DFT results

## 4H-SiC, Mo_Si, 4H polytype, charge +1, spin 1/2, on the quasi-cubic site of Si, about Cs symmetry, nucleus: C with 4 Si at 1.87 to 1.89 Å, 4.37 Å from the atom with the most spin, mean of 2 alike
HSE06 hybrid DFT results
smallest-magnitude principal component of the carbon-13 HFC tensor: 1.83 MHz
intermediate-magnitude principal value of the ¹³C hyperfine tensor: 1.88 MHz
principal ¹³C hyperfine coupling constant of largest magnitude: 2.99 MHz
part of the ¹³C hyperfine constant a_iso due to core-electron spin polarization: -0.14 MHz